First-principles data

formula  symmetry  system  functional  remark  result
a 4-atom Al cluster on monolayer 1T-PtSe2  -  unreacted with the surface  r²SCAN+rVV10  this method missed its lab check; rests on an intact structure that is metastable against reacting with the surface; the flat form isn't level  energy of the heaped or upright form less the flat-lying form 0.03 eV
a-In–Ga–Zn–O with cation ratio In:Ga:Zn = 1:2:1  -  In atom (bonded to 6 O; 3.18 Å from the defect) at an O vacancy holding one H (charge -1; as H on metal; the missing O was bonded to 1 In, 2 Ga and 1 Zn; nearest metals Ga at 1.8 Å, In at 2.0 Å, In at 2.2 Å, Zn at 2.5 Å and In at 3.2 Å)  r²SCAN  such values missed their lab check, which had only other elements; a learned potential made the glass; the structure isn't a minimum in HSE06; metals trap two of the electrons, and in HSE06 such forms are almost never as stable as charge +1  quadrupole coupling C_Q of ¹¹⁵In -264 MHz; field-gradient asymmetry η 0.88
fcc Rh(111)/TiC(001)/fcc Rh(111) junction with 4 atomic layers of rock-salt TiC  -  stacking sequence from the bottom, 15:10:15 surface-cell match, coherency strain at most 1.4%, relative azimuthal rotation of close-packed rows between neighbours 4° then 4°, twin relationship between the leads  r²SCAN  an idealized interface  interlayer spacing (between the TiC and the upper Rh) 2.15 Å; shortest C-Rh distance (between the TiC and the upper Rh) 2.07 Å; shortest Ti-Rh distance (between the TiC and the upper Rh) 2.49 Å
elemental silicon  -  substitutional N atom (N_Si), charge 0, spin 1/2, about C3v symmetry, nucleus: Si with 4 Si at 2.35 Å, 3.73 Å from the atom with the most spin, mean of 3 alike  PBEsol on HSE06 geometries  -  net spin on the atom (in its Voronoi cell) 0.034 electrons
amorphous TiO₂ with 4.1×10¹⁴ OH/cm²  -  MoO2Cl2 adsorbed on a full inhibitor layer of trimethoxy(propyl)silane (bound by Si(nPr)(OMe)3 + H* → SiC5H13O2* + CH4O; 2.0 per nm²), less one molecule per cell,, supercell area of 1.46 nm²  transition-state theory on optB88-vdW//r²SCAN+rVV10  not checked against measurements; one patch of a glass that a learned potential made; with estimated vibrations  Arrhenius activation energy of molecular desorption (400 °C) 1.20 eV; log10 of the rate constant of molecular desorption in s⁻¹ (250 °C) 5.9; log10 of the rate constant of molecular desorption in s⁻¹ (400 °C) 8.5; log10 of the rate constant of molecular desorption in s⁻¹ (550 °C) 10.1
hydroxylated HfO₂ (monoclinic) (001), 7.6 bridging OH/nm^2  -  reaction O-H* + TaCl5 → O-TaCl4* + HCl (first ligand exchange), surface supercell of 1.06 nm²  transition-state theory on r²SCAN+rVV10  this method missed its lab check on barriers; a lower path may exist  log10 of the rate constant of crossing the barrier in s⁻¹ (from the adsorbed state, 100 °C) 5.1; log10 of the rate constant of crossing the barrier in s⁻¹ (from the adsorbed state, 200 °C) 6.7; log10 of the rate constant of crossing the barrier in s⁻¹ (from the adsorbed state, 300 °C) 7.7; log10 of the rate constant of crossing the barrier in s⁻¹ (from the adsorbed state, 400 °C) 8.5
amorphous oxide of In and Zn in the atomic ratio 2:1  -  O atom (bonded to 3 In and 1 Zn; 3.02 Å from the defect) at an O vacancy holding one H (charge +1; as H on metal; the missing O was bonded to 3 In and 1 Zn; nearest metals Zn at 1.8 Å, In at 2.1 Å, In at 2.3 Å, In at 2.6 Å and In at 3.4 Å)  r²SCAN  not checked against measurements; a learned potential made the glass; without the cell's charged background, about 0.2 eV higher per unit of positive charge; with the core hole its sign may differ  initial-state O 1s binding-energy shift (relative to its element's mean in the defect-free film) -0.12 eV; initial-state O 1s binding-energy shift (relative to the same atom without the defect) -0.03 eV
amorphous In-Zn oxide (In:Zn = 1:3)  -  O atom (bonded to 4 Zn; 2.92 Å from the defect) at interstitial H (charge -1; as H on metal; nearest metals Zn at 1.7 Å, Zn at 1.7 Å, Zn at 2.5 Å, Zn at 2.7 Å and Zn at 2.8 Å)  LAK on r²SCAN geometries  such values missed their lab check; a learned potential made the glass; usually not the lowest form at this charge  quadrupole coupling C_Q of ¹⁷O 3.01 MHz
bare RuAl(110)  -  O atom (in C6H15O3Si; bonded to C and Si) of reacted Si(OEt)4 (split into C6H15O3Si (on Al and Ru) and C2H5O (on Al and Ru)), coverage 1.00 per nm²  r²SCAN on r²SCAN+rVV10 geometries  other products may be lower; the hole is probably overscreened in this small cell  Bader charge of O (with the core hole, counting its charge) -0.80 e; adsorbate's gain of Bader electrons with the core hole (which overstates the charge transfer) 0.69
TiO₂/SiO₂ superlattice (rutile phase, (100) stacking)  -  period: 3 + 1 cation planes, stress: zero, space group: P2/m  r²SCAN+rVV10  not checked against measurements  theoretical band gap 1.89 eV
gas-phase reaction Cr(PF3)5 → Cr(PF3)4 + PF3  -  -  PBE0-D3(BJ)  this method missed its lab check  bond dissociation enthalpy at 298 K 176.6 kJ/mol; reaction entropy at 298 K and 1 bar 166 J/(mol K)
copper  Fm3̄m  freestanding 3.1 nm thick membrane with (111) surface orientation, made, 15 atomic layers thick, top surface covered by an ordered hydrogen overlayer at 9 atoms nm⁻²  r²SCAN  -  height of H above the film's highest atom 0.85 Å; shortest distance from adsorbed H to Cu 1.70 Å
Al(111) with 0.9 Cl per nm² on its terrace  -  etch step *Al + *Cl → AlCl(g) (the Al is an adatom, and takes Cl from the terrace), 1.10 nm² cell  r²SCAN+rVV10  not checked against measurements  reaction energy (to the separated products) 1.21 eV; reaction energy (to the adsorbed products, before desorption) -0.06 eV; desorption energy of the gaseous product 1.28 eV; reaction energy (to the adsorbed product in its lowest form found) -0.53 eV; desorption energy of the gaseous product (from its lowest adsorbed form found) 1.74 eV
amorphous InGaZnO4 (cooled at 270 K/ps)  -  O atom (bonded to 1 In, 1 Ga and 2 Zn; 3.09 Å from the defect) at an O vacancy (charge +2; the missing O was bonded to 2 In and 1 Zn; nearest metals Zn at 2.0 Å, In at 2.5 Å, In at 2.6 Å, Zn at 2.8 Å and Zn at 3.0 Å)  HSE06 on r²SCAN geometries  such values missed their lab check; a learned potential made the glass; includes a lasting rearrangement of the glass  quadrupole coupling C_Q of ¹⁷O 2.31 MHz
the reaction Ru(cymene)(chd)* → Ru(cyclo[C(C(CH3)2)CHCHC(CH3)CHCH])(chd)* + H* on Ru(0001) precovered with 10.1 H per nm²  -  1.59 nm² cell, chd: 1,3-cyclohexadiene, cymene: p-cymene  RPBE//rev-vdW-DF2  the search may have missed a lower arrangement of the layer; the reactant is unbound in this method, so this means little  activation barrier from the adsorbed reactant 0.54 eV
PMe3 adsorbed on α-cristobalite SiO2(101) with 4.9 single silanols per nm²  -  non-dissociative adsorption, θ = 0.61 nm⁻²  rev-vdW-DF2//r²SCAN+rVV10  the same calculation in r2SCAN+rVV10 missed its lab check  adsorption energy (negative if bound) -0.65 eV
a-In–Ga–Zn–O with cation ratio In:Ga:Zn = 1:1:4  -  O atom (neighbours Ga at 1.86 Å (which has 4 O), Zn at 2.07 Å (4 O), Zn at 2.09 Å (4 O), In at 2.19 Å (5 O); 2.15 Å from the defect) at an O vacancy (charge 0; the missing O was bonded to 1 In, 1 Ga and 1 Zn; nearest metals In at 1.9 Å, Zn at 2.0 Å, Ga at 2.0 Å, Zn at 3.2 Å and Zn at 3.3 Å)  LAK on r²SCAN geometries  such values missed their lab check; a learned potential made the glass; it may ionize in a larger cell  quadrupole coupling C_Q of ¹⁷O -2.90 MHz; field-gradient asymmetry η 0.59
gaseous Zr(OtBu)⁻  -  triplet, anion of: (tert-butoxo)zirconium  B2GP-PLYP-D3(BJ)//ωB97X-D3(BJ)  the singlet is spin-contaminated, so the true gap is probably about twice this; spin-contaminated  electronic energy of the singlet relative to the triplet 0.22 eV
the reactant complex of the gas-phase reaction HfCpCl3 + HOSiH2OSiH2OH → Hf(OSiH2OSiH2OH)CpCl2 + HCl  -  singlet; second reactant: a molecular model of a pair of neighbouring silanols; surface modeled: silica  r²SCAN-D4//ωB97X-D3(BJ)  not checked against measurements  enthalpy at 298 K relative to the separated reactants -81.8 kJ/mol
Al₀.₂₅Ga₀.₇₅N capped with Si₃N₄ on its polar surfaces  -  Si atom (bonded to 4 N at 1.70 to 1.88 Å; 2.8 Å from the defect's centre; 2.2 Å into the amorphous Si3N4 from the interface at the metal face (0001) of Al0.25Ga0.75N) at an N dangling bond (backed by two Si) (charge 0; spin moment 1 μB; 3.3 Å into the amorphous Si3N4 from the interface at the metal face (0001) of Al0.25Ga0.75N) in a stack  r²SCAN ΔSCF on HSE06 geometries  atoms' shifts narrowly missed their lab check; one small model of the interface; the mean of any spin-split line; the frozen core made Si's shifts 12% too large in test molecules  core-level Si 2p binding-energy shift (relative to the mean line inside the amorphous Si3N4 without the defect) 0.15 eV
amorphous Ta₂O₅ with 4.7×10¹⁴ OH/cm²  -  reaction O-H* + Ru(C6H6)(chd) → O-Ru(C6H6)(chd·H)* (Ru(C6H6)(chd) = (benzene)(1,3-cyclohexadiene)ruthenium), supercell area of 1.27 nm²  optB88-vdW//r²SCAN+rVV10  r2SCAN+rVV10 missed its lab check on barriers; a lower path may exist; one patch of a glass that a learned potential made; the slab has a lower form  activation barrier (from the adsorbed state) 0.60 eV; transition-state energy (relative to the separated reactants) -0.79 eV
the gas-phase dissociative electron attachment e⁻ + TaOBr2 → TaOBr⁻ + Br  -  -  CCSD(T)//ωB97X-D3(BJ)  not checked against measurements; includes a large, rough spin-orbit shift  thermochemical threshold energy at 0 K 2.58 eV
cobalt disilicide  Fm3̄m  cubic fluorite, shear plane (001), shear direction [100], all other σij = 0  RPBE  past the first instability in r2SCAN  true shear stress (at 10.5% shear strain) 6.25 GPa; true shear stress (at 12.2% shear strain) 6.53 GPa; true shear stress (at 13.1% shear strain) 6.54 GPa; true shear stress (at 14% shear strain) 6.57 GPa; true shear stress (at 17.5% shear strain) 7.49 GPa; true shear stress (at 21% shear strain) 8.98 GPa
zinc-blende AlP  F-43m  interstitial Ni  r²SCAN with HSE06 band edges  a lower state may be missing; a further charge may be stable; a charge may not be stable  highest stable charge 2 e